First-principles data

According to HISS, the Ge_Sn defect in A15 niobium stannide (1 in every 8 substituted) has an average DOS within approximately ±0.4 eV of the Fermi level of 0.859 states/eV per atom. According to DFT-r2SCAN, orthorhombic Zn2InAsN4 [Pmn2_1] has a directional harmonic mean hole mass ⟨1/mh*⟩⁻¹ of 0.463 m0. According to DFT-r2SCAN, the Ge_Al defect in cubic Fe3Al (triiron aluminide) [Fm-3m] (1 in every 8 substituted) has a lattice constant a of 5.780 angstrom, an average distance from the dopant site to its 8 nearest neighbors of 2.493 angstrom and a change in average atomic volume of -0.311 %. According to BLYP, B substituting for C in K2MgC2O6 [R-3m] (1 in 8) (remark: doubtful: it includes the strain energy of another functional's geometry) has a substitution energy E_sub of -1.37 eV. At the DFT-PBEsol level, MnP-type zirconium monotelluride shows a bulk elastic modulus of 99 GPa. According to MACE-MPA-0 (machine-learned potential), cubic BaPd3O4 [Pm-3n] has a bulk elastic modulus of 141 GPa. At the mBEEF level, Hf substituting for Sr in Sr2MgAg3Bi4 [C222] (1 in 6) shows an average DOS within approximately ±0.4 eV of the Fermi level of 0.215 states/eV per atom. According to DFT-PBEsol, the V_Se⁰ defect in trigonal Sn3As2Se6 [P-3] (supercell size: 33 atoms, reference: pure elements) has a defect formation energy of 0.93 eV.